## the reaction Ru(acac)2(CO)2* → Ru(CH3C(O)CHC(CH2)O)(acac)(CO)2* + H* on Ru(0001) precovered with 7.5 O per nm², 1.59 nm² cell, acac: acetylacetonate
harmonic transition-state theory on RPBE//rev-vdW-DF2 results
remark: any barrier to entering the layer is left out; may be too fast, as any rise to the separated fragments isn't counted
log10(reaction probability per collision from the gas) at 300 °C, site blocking by the layer ignored: -25.3

## reaction Mo(CH2CHCH2)Cp(CO)2* → Mo(CH2CHCH2)Cp(CO)* + CO* on Mo(321) precovered with 1.8 (Cp) per nm², simulation cell of 1.67 nm² in the surface plane
harmonic transition-state theory on rev-vdW-DF2 results
remark: this method missed its lab check on clean surfaces' barriers; may be too fast, as any rise to the separated fragments isn't counted
log10(reaction probability per collision from the gas) at 300 °C, site blocking by the layer ignored: 0.0

## reaction Rh(C2H4)2(acac)* → Rh(CH3C(O)CHC(CH2)O)(C2H4)2* + H* on Rh(111) precovered with 10.2 H per nm², 1.57 nm² cell, acac: acetylacetonate
harmonic transition-state theory on optB88-vdW//rev-vdW-DF2 results
remark: the same calculation in rev-vdW-DF2 missed its lab check on clean surfaces' barriers; any barrier to entering the layer is left out; may be too fast, as any rise to the separated fragments isn't counted
log10(reaction probability per collision from the gas) at 300 °C, site blocking by the layer ignored: 0.0

## reaction IrCp(CO)2* → Ir(CO)2* + (Cp)* on Ir(111) precovered with 5.6 CO per nm², simulation cell of 1.61 nm² in the surface plane
harmonic transition-state theory on RPBE//rev-vdW-DF2 results
remark: may be too fast, as any rise to the separated fragments isn't counted
log10(reaction probability per collision from the gas) at 300 °C, site blocking by the layer ignored: -16.8